Simulation summary

[r2SCAN+rVV10 on rescaled rev-vdW-DF2 geometries] substitutional S at a lattice site 3.4 Å below the ferromagnetic Ni(100) surface (remark: the same calculation in rev-vdW-DF2 missed its lab check on pure metals): formation energy of substitutional S from gaseous H2S, yielding H2 gas and ferromagnetic bulk Ni = 0.50 eV, energy of segregation from the corresponding site 5.2 Å deep to this site (negative if favorable) = -0.02 eV
[PBEsol on r2SCAN geometries] pair of (001) TiN electrodes separated by amorphous HfO2 and amorphous SiO2 (stack enriched in O by 1.7 atoms/nm²), La on Hf's site (2.9 Å into the amorphous HfO2 from the electrode's outer plane; nearest its centre are La at 0.0 Å, O at 2.2 Å and O at 2.3 Å) in a stack (remark: atoms' shifts narrowly missed their lab check; one small model of the interface; includes a wider rearrangement of the stack): defect-induced initial-state Hf 4f core-level shift for one atom 3.5 Å from the defect center = -0.21 eV, initial-state contribution to the defect-induced Ti 2p binding-energy shift ΔEB, averaged over 2 atoms at a distance of 3.5 Å from the defect center = 0.10 eV, defect-induced initial-state Ti 2p core-level shift for one atom 3.6 Å from the defect center = 0.13 eV
[r2SCAN on r2SCAN+rVV10 geometries] amorphous HfO2 bearing 6.7 OH groups per square nanometer, C atom (in C3H7Cl2Si; bonded to 2 H and 2 C) of reacted Si(nPr)Cl3 (split into C3H7Cl2Si (on O) and Cl (on Hf)), surface coverage 0.84 nm⁻² (remark: one small patch, and a learned potential made the glass; other products may be lower): C Bader charge (ground state) = 0.05 e, Bader charge on C in the core-hole state, including the charge of the hole = -1.06 e, adsorbate Bader electron gain in the core-hole state (overstates charge transfer) = 0.11
[HSEsol] GaN, point defect Fe(i), lowest-energy structure taken separately for each charge (remark: not checked against measurements): Ω_rel for q = +2 with EF at the valence-band maximum = 12.1 Å³, relaxation volume at charge +2, Fermi level at the bottom of the conduction band = 23.9 Å³, sensitivity of the defect formation energy to biaxial tensile strain in the (001) plane, charge state +2, electron chemical potential at the VBM = -324 meV/%, dE_f/dε for uniaxial stress ∥ [100] (ε > 0 in tension, q = +2, EF = E_VBM, min. over orientations) = -119 meV/%, max ∂E_form/∂ε for [100] uniaxial stress, tension positive, maximum taken over orientations, charge state q = +2, εF = VBM = -103 meV/%
[r2SCAN-D4/SMD//B3LYP-D4 with 12 explicit outer waters] aqueous-phase ligand substitution step [Ca(H2O)8]²⁺ + NH2OH ⇄ [Ca(NH2OH)(H2O)7]²⁺ + H2O, ligand, in any protonation state: hydroxylamine (remark: the same calculation in ωB97M-V/SMD missed its lab check; the method's mean absolute error on like measurements is 1.9 log units): log K for binding at 25 °C = 2.8
[RPBE//rev-vdW-DF2] the reaction MoHCp2* → MoCp2* + H* on Mo(110) (remark: this method puts whole depositions too far uphill): energy of reaction with all species adsorbed separately = -0.11 eV
[B2GP-PLYP-D3(BJ)//ωB97X-D3(BJ)] gaseous GaMe2(CH2tBu), name: dimethyl(neopentyl)gallium (remark: not checked against measurements): adiabatic ionization energy = 7.99 eV
[RPBE-D3//r2SCAN+rVV10] acetic acid adsorbed on hydroxylated monoclinic ZrO2(-111), with 4.5 bridging OH per nm², coverage 0.75 per nm², reacted: split into C2H3O2 (on Zr) and H (on O), 1 O-H bond opened (remark: not checked against measurements; other products may be lower): adsorption energy of the reacted state relative to the gas-phase molecule (negative if exothermic) = -1.43 eV
[optB88-vdW//rev-vdW-DF2] the reaction SiH2Cl2* → SiHCl2* + H* on Si-terminated C54-TiSi2(111) precovered with 8.8 Br per nm², 1.36 nm² cell (remark: the same calculation in rev-vdW-DF2 missed its lab check on clean surfaces' barriers; the surface itself rearranges; the layer rearranges into a lower form than its reference; the layer has a lower arrangement that the search missed; counts from the reactant's rearranged layer; the top may be too high, as its layer is in a higher form than the reactant's; the search may have missed a lower arrangement of the layer; may include a further rebuilding of the surface; the layer is metastable): forward barrier Ea,fwd, referenced to the adsorbed reactant = 1.92 eV
[HSE06-D3//r2SCAN+rVV10] XeF2 adsorbed on OH-terminated 4H-SiC(0001), with one OH on each top Si atom, adsorbed as the whole molecule, 1.02 per square nanometre (remark: not checked against measurements; an idealized termination): adsorbate binding energy Eb (more negative = stronger binding) = -0.32 eV
[unimolecular rate theory on PBE0-D3(BJ)] gaseous CH2NH, 10 Pa mixed with 100 Pa of N2 (remark: the same calculation in ωB97M-V missed its lab check on main-group rates): log₁₀ k_uni,tot (s⁻¹), upper bound for one-step decomposition at T = 100 °C = -36.4, log₁₀ k_uni,tot (s⁻¹), upper bound for one-step decomposition at T = 200 °C = -26.1, log₁₀ k_uni,tot (s⁻¹), upper bound for one-step decomposition at T = 300 °C = -19.4, log₁₀ k_uni,tot (s⁻¹), upper bound for one-step decomposition at T = 400 °C = -14.7
[HISS] N occupying the oxygen site in a-Ga2O3, O site, pre-defect bonds to Ga of 1.90/1.90/1.98 Å, EF = EC, vs. ½N2 and ½O2 (remark: a learned potential made the glass; not checked against measurements, and a related check on crystals missed; one site in one model): E_f (q = +1) = 7.35 eV, E_f (q = -1) = 2.94 eV
[ωB97M-V//ωB97X-D3(BJ)] the gas-phase dissociation NiOI⁻ → NiO⁻ + I (remark: not checked against measurements; a ground state's spin is unsure): fragmentation energy at 0 K = 4.31 eV
[r2SCAN+rVV10] 1L PtSe2 on 1L SnS2 in parallel orientation with AbC BcA registry, registry given bottom first, anions in caps, strained to a shared lattice constant a (remark: not checked against measurements): E_VBM − E_vac(top) at 0.16 of the way from Γ to M = -5.928 eV, layer 1 character of the valence-band maximum (bottom layer = 1) = 0.00 %, layer 2 character of the valence-band maximum (bottom layer = 1) = 100 %, vacuum-aligned CBM at M (top-side vacuum reference) = -5.198 eV, projected weight of the lowest-energy conduction band state on layer 1 from the bottom = 98 %, projected weight of the lowest-energy conduction band state on layer 2 from the bottom = 2 %
[r2SCAN+rVV10] (La, Sc) co-substituted perovskite SrTiO3 (1 La on Sr sites and 1 Sc on Ti sites per 8 formula units), one quasi-random cell, stress-free, space group R3 (remark: not checked against measurements): average bond length at the Sc sites = 2.056 Å, minimum bond length around Sc = 2.041 Å, effective coordination number of Sc = 6, largest scandium shift from the ideal position = 0.05 Å, largest oxygen shift from the ideal position = 0.28 Å
[HSE06] peroxo species hosting self-trapped holes (charge state +2) in amorphous In-Ga-Zn-O (cation composition 1:2:1), on atoms within a few Å of an O site at the VBM, initial O–Zn bond lengths 1.89, 1.92 and 1.94 Å (remark: a learned potential made the glass; not checked against measurements, and a related check on crystals missed; one site in one model; includes a lasting rearrangement of the glass): (+2/0) transition level below the conduction band = 2.03 eV, (+2/0) transition level above the valence band = 0.78 eV
[ωB97M-V/SMD//B3LYP-D4 with no outer waters] [Sn(C3H4N2)(OH)(H2O)]+ in water, distorted trigonal pyramidal, singlet, ligand bound by 1 ring N, protonated at ring N; ligand, in any protonation state: imidazole: Sn charge in Knizia's intrinsic atomic orbital scheme = 1.14 e, intrinsic atomic orbital charge on the imidazole ligand = 0.29 e, intrinsic atomic orbital (IAO) charge of the hydroxo ligand = -0.59 e, q_IAO(H2O ligand) = 0.16 e, maximum hydrogen IAO charge = 0.437 e
[vdW-DF2] hexafluoroacetylacetone (enol) adsorbed on TiN(111), with a full layer of O in the places of the next N, adsorbed as the whole molecule, 1.08 per square nanometre (remark: an idealized termination; a bond of the surface opens): shortest O-Ti bond length between adsorbate and surface = 1.92 Å
[detailed balance with unit sticking on r2SCAN+rVV10//rev-vdW-DF2] CH3N(CH3)CH2C(CH3)O adsorbate on the Al/Ni-terminated NiAl(110) facet (remark: the same calculation in rev-vdW-DF2 missed its lab check on binding energies): log10 of the desorption rate constant in s⁻¹ at 200 °C = 2.3, log10 of the desorption rate constant in s⁻¹ at 300 °C = 5.4, log10 of the desorption rate constant in s⁻¹ at 400 °C = 7.6
[harmonic transition-state theory on RPBE//rev-vdW-DF2] the reaction SiH3* → SiH2* + H* on Si-terminated NbSi2(10-12): base-10 logarithm of the forward reaction rate constant in s⁻¹ at 200 °C = 12.2, base-10 logarithm of the forward reaction rate constant in s⁻¹ at 300 °C = 12.3, base-10 logarithm of the forward reaction rate constant in s⁻¹ at 400 °C = 12.5, log₁₀(k_−1/s⁻¹), reverse step, per site with θ = 1 for each reacting adsorbate, T = 300 °C = 8.8
[PBEsol] Mo_3 on Si(100)-(2×1) fully terminated by Cl at one Cl per dimer atom, best structure found, including reacted configurations (remark: the same calculation in r2SCAN+rVV10 missed its lab check; an atom lies within the surface; includes the cost of raising sunken adatoms to the surface; it reacts with the surface, and a lower structure may well be missing): per-atom dissociation energy of the supported cluster into isolated adatoms = 1.00 eV
[LC-ωPBE-D3(BJ)/SMD//B3LYP-D4] Si–Ge hydrolysis (cluster: SiHF2-GeH3, model for: SiGe, reagent and solvent: water), extra explicit H2O: 3, medium: pure water, path: associative, not the lowest found (remark: this method missed its lab check; ωB97M-V's barriers for Ge and SiGe are far above those from measured etch rates): ΔG‡ at 25 °C (maximum rise in G from the reactants or any prior minimum) = 79.9 kJ mol⁻¹
[transition-state theory on r2SCAN+rVV10] amorphous Al2O3 with 7.2 OH per nm², reaction [C2H5O]* + Ru(EtCp)2 → EtCp* + [C2H5O]Ru(EtCp) (Ru(EtCp)2 = bis(ethylcyclopentadienyl)ruthenium) at a full inhibitor layer of ethanol (bound by EtOH + OH* → C2H5O* + H2O; 5.4 per nm²), 1.11 nm² cell, gas at 10 Pa (remark: not checked against measurements; from a constrained structure, not a true saddle; one patch of a glass that a learned potential made; the slab has a lower form; with estimated vibrations): log10 A (s⁻¹), reaction from the adsorbed state, 250 °C = 11.9, decadic logarithm of the rate coefficient in s⁻¹ for reaction out of the adsorbed state at 250 °C = -35.1
[PBEsol + Boltzmann transport with a constant mean free path] BaGe2Ni2 (I4/mmm, no. 139), r2SCAN lattice parameters and atomic positions (remark: the same calculation in r2SCAN missed its lab check; so anisotropic that a polycrystal's value can lie far from the mean): apparent carrier density 1/(e·abs(⟨RH⟩)) at 295 K = 19.0 ×10²² cm⁻³, Hall mobility per nm of mean free path at 295 K = 0.251 cm²/(V s)
[PBEsol (partly with r2SCAN force constants) + T-matrix and Boltzmann transport] zinc-blende GaAs (F-43m), Li on Ga's site, charge -2, no free-carrier scattering, 1e20 defects/cm³, 300 K, relaxation-time approximation (remark: the same calculation in r2SCAN missed its lab check on dopants that give free carriers; the defect's scattering is probably a little low; the change in the bonds probably reaches beyond the atoms calculated; from a small supercell, whose images affect the defect strongly): phonon frequency at 50% cumulative lattice thermal conductivity = 1.2 THz, phonon MFP at 50% thermal conductivity accumulation = 240 nm
[PBEsol + Landauer transport] bcc Ta(110) / Al-terminated θ-CuAl2(110) junction, bottom layer named first, 10:4 surface-cell coincidence, residual strain ≤ 1.4%, close-packed rows at 3° to those of the preceding crystal (remark: the same calculation in r2SCAN missed its lab check on sharp joins of pure metals; an idealized interface; may not be converged; a lower structure may exist): area-normalized resistance = 1.16 fΩ m², average electron reflection coefficient, incident from the bottom Ta = 71.1 %, mean interface reflection probability for electrons from the upper CuAl2 = 45.0 %, area-normalised Landauer conductance, G/A = 0.5016 ×10¹⁵ S/m²
[r²SCAN] hcp Cs: cell parameter a = 5.606 Å, length of lattice vector c = 9.147 Å
[r²SCAN] amorphous In-Ga-Zn oxide (In:Ga:Zn = 1:3:6), Zn atom (bonded to 3 O and 1 H; to 4 O without the defect; 1.88 Å from the defect) at an O vacancy holding one H (charge -1; as H on metal; the missing O was bonded to 1 Ga and 3 Zn; nearest metals Ga at 1.8 Å, Zn at 1.9 Å, Zn at 2.2 Å, Zn at 2.6 Å and Zn at 3.3 Å) (remark: not checked against measurements; a learned potential made the glass; metals trap two of the electrons, and in HSE06 such forms are almost never as stable as charge +1; without the cell's charged background, about 0.2 eV higher per unit of positive charge; with the core hole its sign may differ): Zn 1s XPS binding energy shift (initial-state approximation) referenced to the mean of all Zn sites in the defect-free film = 1.00 eV, Zn 1s binding energy shift in the initial-state approximation, relative to the same atom without the defect = 0.75 eV
[BEEF-vdW on rev-vdW-DF2 geometries] Co(0001) (clean surface), ordered monolayer of the alcohol C4H10O (R-OH → RO* + ½ H2, R = butyl), areal density 4.76 nm⁻², 1-molecule supercell (remark: this kind of calculation missed its lab check; such changes were mostly too negative): work function shift ΔΦ on coating = -1.92 eV
[HSE06] wurtzite-structure GaN with 12.5% cation-site occupancy by titanium and 4.17% charge-compensating metal-site vacancies, fully relaxed Ga40Ti6N48 supercell, one special quasi-random structure (remark: not checked against measurements): a-axis lattice constant = 3.203 Å, unit-cell dimension along the c axis = 5.172 Å
[B3LYP-D4/C-PCM] second transition state in the aqueous cleavage of the Ge-Ge bond of Ge(GeH3)2(OH)-GeH3 (a cluster model of germanium) by HF, 3 further explicit waters, etchant at 1 mol/L, direct path with no adduct; at this point: H transfer: Ge–Ge_LG distance (LG: leaving group) = 4.662 Å, absolute value of the imaginary frequency = 713 cm^-1
[PBE0-D3(BJ)] the gas-phase reaction GeH3(tBu) → GeH4 + Me2C=CH2: absolute value of the TS imaginary frequency = 1106 cm^-1, C-H distance of the breaking bond at the TS = 1.704 Å, Ge-C distance of the breaking bond at the TS = 2.306 Å, r‡(Ge···H), forming = 1.763 Å